Calculated properties

HSE06 gives Ta4V2Re4O29 (R32) a calculated direct gap E_g^dir of 2.36 eV.